compound & symmetry & case & theory & remark & result \\
\hline
a-HfO₂ (6.7 OH/nm²) & - & intact adsorbed CH2F2, at a coverage of 0.84/nm² & r2SCAN on r2SCAN+rVV10 geometries & one small patch, and a learned potential made the glass & shift of the vacuum level by the adsorbate (relative to the adsorbate-free surface) -0.21 eV \\
a-InZnO (In:Zn = 1:5) & - & O atom (of a hydroxyl; neighbours Zn at 1.96 Å (which has 3 O), Zn at 2.02 Å (4 O), Zn at 2.04 Å (4 O); H at 1.026 Å; 1.03 Å from the defect) at an O vacancy holding two H (charge +2; as one H on metal and a hydroxyl; the missing O was bonded to 4 Zn; nearest metals Zn at 1.7 Å, Zn at 2.0 Å, Zn at 2.2 Å, Zn at 2.6 Å and In at 3.1 Å) & r²SCAN & not checked against measurements; a learned potential made the glass; includes a lasting rearrangement of the glass; without the cell's charged background, about 0.2 eV higher per unit of positive charge; with the core hole its sign may differ & initial-state O 1s binding-energy shift (relative to its element's mean in the defect-free film) 0.52 eV; initial-state O 1s binding-energy shift (relative to the same atom without the defect) 0.87 eV \\
a-InZnO (In:Zn = 2:1) & - & O atom (bonded to 3 In; 3.64 Å from the defect) at interstitial H (charge +1; as a hydroxyl; nearest metals Zn at 2.4 Å, In at 2.6 Å, In at 2.8 Å, In at 2.9 Å and In at 3.0 Å) & r²SCAN & not checked against measurements; a learned potential made the glass; the structure isn't a minimum in HSE06; without the cell's charged background, about 0.2 eV higher per unit of positive charge; with the core hole its sign may differ & initial-state O 1s binding-energy shift (relative to its element's mean in the defect-free film) -0.03 eV; initial-state O 1s binding-energy shift (relative to the same atom without the defect) -0.11 eV \\
cyclic adsorbate cyclo[CCCHCHCCHCHCH] on a Rh(100) slab & - & - & rev-vdW-DF2 & - & shortest bond from adsorbate C to surface Rh 2.01 Å; longest C-C bond length within the adsorbate 1.47 Å \\
hydroxylated α-cristobalite SiO₂(101) (single silanols, 4.9 OH/nm²) & - & band of the antisymmetric C-H stretch of CH3 bonded to Si (6 modes per cell) at the reacting site before the step O-SiMe3* + AlMe3 → O-AlMe2* + SiMe4 (earlier: SiMe3(NMe2) binds at O-H and loses NMe2 as HNMe2), slab model with a cell area of 1.6 nm² & GGA-PBEsol & such values missed their lab check in r2SCAN+rVV10 & harmonic wavenumber (intensity-weighted mean) 3036 cm-1 \\
tetragonal (P42/nmc) ZrO2 with Y on 6.25% of the cation sites and H on 3.12% of the anion sites & - & stress-free, one quasi-random Zr30Y2O62H2 cell & r2SCAN+rVV10 & not checked against measurements & mean optical permittivity 5.07 \\
cubic W & Im-3m, no. 229 & ledge along [01-1] characteristic of vicinal planes tilted towards (111) from the (211) face, W atom coordinated by 10 atoms within 3.28 Å, non-reconstructed (322) vicinal with single-height steps separating terraces of width 9.1 Å & GGA-PBEsol & - & outward displacement from the bulk site (normal to the vicinal surface) -0.07 Å; mean change in its bond lengths from the bulk -1.6 %; centre of its occupied d states (relative to the Fermi level) -2.59 eV \\
dissociation of adsorbed HF into adsorbed F and H on Co/Si-terminated CoSi₂(110) & - & - & harmonic transition-state theory on r2SCAN+rVV10//rev-vdW-DF2 & the same calculation in rev-vdW-DF2 missed its lab check on barriers & log10 of the forward rate constant in s⁻¹ (200 °C) 8.6; log10 of the forward rate constant in s⁻¹ (300 °C) 9.1; log10 of the forward rate constant in s⁻¹ (400 °C) 9.4; log10 of the backward rate constant in s⁻¹ (300 °C, per site at unit coverages) -2.2; log10 of the reaction probability per collision from the gas (300 °C) -2.3 \\
reactant complex of the oxidative addition Rh(Me-amd)(CO)₂ + CH₃OH → RhH(Me-amd)(CH₃O)(CO)₂ in the gas phase & - & singlet; Me-amd: N,N'-dimethylacetamidinate & ωB97M-V//ωB97X-D3(BJ) & not checked against measurements & enthalpy at 298 K relative to the separated reactants -24.4 kJ/mol \\
amorphous indium gallium zinc oxide with an atomic ratio of In:Ga:Zn = 1:1:2 & - & Ga atom (bonded to 5 O; to 4 O without the defect; 3.46 Å from the defect) at an O vacancy holding one H (charge -1; as H on metal; the missing O was bonded to 1 In, 1 Ga and 2 Zn; nearest metals In at 2.0 Å, Zn at 2.0 Å, Zn at 2.1 Å, Ga at 2.2 Å and Zn at 3.4 Å) & LAK on r2SCAN geometries & such values missed their lab check; a learned potential made the glass; metals trap two of the electrons, and in HSE06 such forms are almost never as stable as charge +1 & quadrupole coupling C_Q of ⁷¹Ga 13.1 MHz \\
reaction Al(iPr-amd)(CH3)2* → Al(iPr-amd)(CH3)* + CH3* on Al-terminated Ni2Al3(10-11) & - & iPr-amd: N,N'-diisopropylacetamidinate & RPBE//rev-vdW-DF2 & the barrier may be too low, as DFT didn't follow the whole path; the barrier may be far too high, as the path may not begin at the reactant's lowest pose & energy of the transition state relative to the gas-phase reactant 0.81 eV \\
a-GaZnO (Ga:Zn = 1:1) & - & O atom (neighbours Ga at 1.83 Å (which has 4 O), Ga at 1.86 Å (4 O), Zn at 1.94 Å (4 O)), defect-free quenched configuration #4, spectral broadening 1 eV, measured ZnO peak used as the energy calibration standard & r2SCAN with half a core hole & such values missed their lab check; a learned potential made the glass & onset of the O K-edge absorption (where the cross-section reaches 0.25 Mb) 532.67 eV; centroid of the O K-edge absorption (over 528 to 548 eV) 539.29 eV; peak energy of the O K-edge absorption (the only peak) 537.6 eV \\
gaseous GaCl(NH2)2 & - & name: diamidochlorogallium & binary-encounter-Bethe (BEB) theory on G0W0 levels//ωB97X-D3(BJ) & not checked against measurements & electron energy at the peak of the ionization cross section 76 eV \\
cubic AlAs & F-43m, no. 216 & brittle cleavage parallel to the (111) crystallographic plane, split across an interplanar gap of 2.46 Å, exposing aluminum on one face and arsenic on the opposite face & PBEsol on rescaled r2SCAN geometries & not checked against measurements; may depend on the slab's thickness & relaxed work of separation (both faces together, in the 1×1 cell) 2.72 J/m²; rigid work of separation (both faces together, unrelaxed) 3.07 J/m² \\
a-InGaO (In:Ga = 1:5) & - & O atom (bonded to 3 Ga; 2.58 Å from the defect) at an O vacancy holding one H (charge -1; as H on metal; the missing O was bonded to 1 In and 2 Ga; nearest metals Ga at 1.3 Å, Ga at 1.8 Å, In at 2.4 Å, Ga at 3.1 Å and Ga at 3.6 Å) & LAK on r2SCAN geometries & such values missed their lab check; a learned potential made the glass; the structure isn't a minimum in HSE06; it may ionize in a larger cell; metals trap two of the electrons, and in HSE06 such forms are almost never as stable as charge +1 & quadrupole coupling C_Q of ¹⁷O 4.43 MHz \\
first transition state in the aqueous cleavage of the Nb-N bond of NbO(OH)2-NHNbO(OH)2 (a cluster model of the oxidised surface of a nitride of Nb) by HF2⁻ & - & 3 further explicit waters, etchant at 1 mol/L, a path on which the metal first binds the new group; at this point: Nb-F forms & B3LYP-D4/C-PCM & - & magnitude of the imaginary frequency 122 cm-1; angle between the forming bond and the bond to the leaving group 85 degrees \\
the gas-phase dissociative ionization e⁻ + NbF5(PMe3) → NbF4(PMe3)⁺ + F + 2 e⁻ & - & - & r2SCAN-D4//ωB97X-D3(BJ) & not checked against measurements & thermochemical threshold energy at 0 K 11.95 eV \\
surface reaction SiH₃CH₃(ads) → SiH₂CH₃(ads) + H(ads) on Co/Si-terminated CoSi(100) initially covered with CO at 3.4 per nm² & - & periodic surface cell of 1.17 square nanometres & optB88-vdW//rev-vdW-DF2 & the same calculation in rev-vdW-DF2 missed its lab check on clean surfaces' barriers; the clean surface's value is doubtful & energy of the transition state less that on the clean surface, both relative to the gas -0.21 eV \\
bixbyite-structure Y₂O₃(111) after fluorination, 9.3 F·nm⁻² & - & etch step *YF3 + *O + HF(g) + HF(g) → *YF3-F + *O-H + HF(g) (HF splitting its H-F bond over YF3 and O, with a second HF as the proton's relay), lateral cell size: 1.94 nm² & transition-state theory on HSE06-D3(BJ)//r2SCAN+rVV10 & not checked against measurements; the products lie above the transition state; the surface has many forms, and lower ones may exist & log10 of the rate constant of crossing the barrier in s⁻¹ (from the adsorbed state, 25 °C) -3.8; log10 of the rate constant of crossing the barrier in s⁻¹ (from the adsorbed state, 250 °C) 3.5; log10 of the rate constant of crossing the barrier in s⁻¹ (from the adsorbed state, 600 °C) 7.4 \\
bare Mo(110) surface & - & band of the C-C stretch of CH3 bonded to C (mixed with the bend of CH bonded to two C and two Mo; C-C stretch of C bonded to three C and Mo; one mode per cell) at the reacting site after the step Pt(MeCp)Me3 → Pt(MeCp)Me2* + Me*, slab model with a cell area of 1.1 nm² & rev-vdW-DF2 & such values missed their lab check in r2SCAN+rVV10; other bonds also changed, which the equation doesn't show; the product may have lower forms & harmonic wavenumber 1278 cm-1 \\
stack of two α-In₂Se₃-type Ga₂Te₃ quintuple layers in the AbBcA BaCcB configuration with their tetrahedrally coordinated sides at the outer surfaces & - & site letters run upward through the stack, cations lowercase and anions uppercase & rev-vdW-DF2 with spin-orbit coupling & not checked against measurements; rough, as the gap is nearly or fully closed; a layer's own planes slip at some shifts, so it may keep its form only by symmetry & valence band maximum relative to the vacuum above (at Γ) -4.434 eV; share of the valence band maximum on layer 1 from the bottom 71 %; share of the valence band maximum on layer 2 from the bottom 29 %; conduction band minimum relative to the vacuum above (at 0.87 of the way from Γ to M) -4.500 eV; share of the conduction band minimum on layer 1 from the bottom 30 %; share of the conduction band minimum on layer 2 from the bottom 70 % \\
O vacancy near the a-Al₂O₃/monolayer-WSe₂ interface & - & 1.7 Å into the amorphous Al2O3 from interface 1, total charge +2, reaction: H in the O vacancy + H on a nearby anion → the vacancy + H2 & HSE06+D3(BJ) & one path at one site in one model; the vacancy has moved by the end; may include a change elsewhere in the stack; the reactants have a lower arrangement; not checked against measurements & reaction energy (final less initial state) -1.02 eV \\
GaN & - & aluminum–calcium defect pair (Al_Ga–Ca_Ga), charge +1, spin 1, about C1 symmetry, nucleus: Ga with 4 N at 1.92 to 1.96 Å, 4.05 Å from the atom with the most spin & r2SCAN on HSE06 geometries & the isotropic part lacks core polarization; in a test radical the isotropic part was over 25% off the all-electron value & isotropic ⁶⁹Ga hyperfine coupling a -46.2 MHz; axial ⁶⁹Ga hyperfine coupling b (A∥ = a + 2b) 1.22 MHz \\
dissociation of adsorbed SiH₂I₂ into adsorbed SiH₂I and I on Cl-covered, Si-terminated tetragonal MoSi₂(112) (8.1 Cl nm⁻²) & - & periodic surface cell of 1.24 square nanometres & harmonic transition-state theory on r2SCAN+rVV10//rev-vdW-DF2 & the same calculation in rev-vdW-DF2 missed its lab check on clean surfaces' barriers; the surface itself rearranges; the layer has a lower arrangement that the search missed; the layer rearranges into a higher form than its reference, and a lower one may exist; may include a further rebuilding of the surface; the barrier may be too low, as DFT didn't follow the whole path & log10 of the forward rate constant in s⁻¹ (200 °C) -13.0; log10 of the forward rate constant in s⁻¹ (300 °C) -8.5; log10 of the forward rate constant in s⁻¹ (400 °C) -5.3 \\
Si(100)-(2×1):Cl with Cl–Si–Si–Cl dimers & - & Al atom (bonded to H and 2 C, and to Cl of the surface) of intact adsorbed AlHMe2, at a coverage of 0.85/nm² & HSE06 ΔSCF on r2SCAN+rVV10 geometries & its lab check passed, but had no case like this; its calibration, in a metal, may not carry over; at best metastable, as a reacted form is lower & core-level Al 2p3/2 binding energy (from the vacuum level of the adsorbate-free surface, calibrated to one measured line) 78.01 eV \\
4H-SiC & - & sulfur–nitrogen defect pair (S_C–Nᵢ), 4H polytype, -1 charge state, C site with 4 Si neighbors at 1.88–1.90 Å & r²SCAN & such values missed their lab check & initial-state C 1s binding-energy shift from the perfect crystal (mean over 2 atoms 2.7 Å from the defect's centre, the lower in value of 2 sorts there) -1.11 eV; initial-state C 1s binding-energy shift from the perfect crystal (mean over 2 atoms 2.7 Å from the defect's centre, the higher in value of 2 sorts there) -1.04 eV; initial-state C 1s binding-energy shift from the perfect crystal (one atom 3.6 Å from the defect's centre) -1.18 eV; initial-state C 1s binding-energy shift from the perfect crystal (mean over 2 atoms 3.8 Å from the defect's centre) -0.06 eV; initial-state C 1s binding-energy shift from the perfect crystal (one atom 4.1 Å from the defect's centre) -0.13 eV; initial-state C 1s binding-energy shift from the perfect crystal (mean over 2 atoms 4.6 Å from the defect's centre) -0.69 eV \\
amorphous indium gallium zinc oxide with an atomic ratio of In:Ga:Zn = 1:3:6 & - & Zn atom (with a share of the trapped electrons; neighbours O at 1.95, 2.15 and 2.17 Å; nearest metal Zn at 2.40 Å; 1.77 Å from the defect) at an O vacancy holding one H (charge -1; as H on metal; the missing O was bonded to 4 Zn; nearest metals Zn at 1.6 Å, Zn at 1.8 Å, Zn at 1.8 Å, Zn at 2.3 Å and Zn at 3.1 Å) & r²SCAN & not checked against measurements; a learned potential made the glass; metals trap two of the electrons, and in HSE06 such forms are almost never as stable as charge +1; without the cell's charged background, about 0.2 eV higher per unit of positive charge; with the core hole its sign may differ & initial-state Zn 1s binding-energy shift (relative to its element's mean in the defect-free film) 0.86 eV; initial-state Zn 1s binding-energy shift (relative to the same atom without the defect) 0.41 eV \\
clean Ge(001)-(2×1) apart from the reaction site & - & reaction BCl2* → BCl* + Cl* (decomposition of an adsorbed fragment; the group's Cl moves to a surface Ge atom that is three or more bonds from its site, and its B atom bonds to a surface Ge atom that is bonded to its site) at neighbouring atoms of two dimers in one row (Ge-BCl2 and Ge-Cl), 2.56 nm² simulation cell & r2SCAN+rVV10 & - & Cl-Ge distance at the transition state (a bond that the reaction forms) 2.36 Å; B-Ge distance at the transition state (a bond that the reaction forms) 2.00 Å; B-Cl distance at the transition state (a bond that the reaction breaks) 2.38 Å; lower bound on the transition state's imaginary frequency 185 cm-1 \\
α-Al₂O₃(0001) bearing 15.3 bridging OH per nm² (hydroxylated) & - & reaction O-H* + O-Al(acac)2* → (O)2Al(acac)* + Hacac (later ligand exchange; following O-H* + Al(acac)3 → O-Al(acac)2* + Hacac; the grafted Al is bonded to one O and two OH of the surface), computational cell spanning 1.37 nm^2 & r2SCAN+rVV10 & this method missed its lab check on barriers; the path ends above the lowest product, and the step's own rise may be far lower & overall barrier (largest rise from any state to a later one, desorption included) 1.90 eV \\
reaction Al(N(CH3)2)(dmap)* → Al(dmap)* + N(CH3)2* on Al-terminated NiAl(100) & - & dmap: 1-dimethylamino-2-propoxide & harmonic transition-state theory on RPBE//rev-vdW-DF2 & - & log10 of the forward rate constant in s⁻¹ (200 °C) 7.9; log10 of the forward rate constant in s⁻¹ (300 °C) 8.9; log10 of the forward rate constant in s⁻¹ (400 °C) 9.6; log10 of the backward rate constant in s⁻¹ (300 °C, per site at unit coverages) 4.5 \\
zinc-blende BAs & - & nickel incorporated on the boron sublattice (Ni_B), M_tot = 3 μ_B at q = 0, M_tot = 2 μ_B at q = -1 & HSE & such values missed their lab check & emission width at 0 K (electron capture at charge 0) 0.13 eV; emission width at 0 K (hole capture at charge -1) 0.13 eV \\
hexagonal Pd₂Si & P-62m, no. 189 & tantalum incorporated on the silicon sublattice (Ta_Si), lowest-energy inequivalent site, rich limits bounded by the elemental phases or spontaneous vacancy formation, competing compounds not considered & PBEsol on r2SCAN geometries & not checked against measurements & solution energy (Pd-rich, Ta from bulk Ta) -0.28 eV; solution energy (Si-rich, Ta from bulk Ta) 2.01 eV \\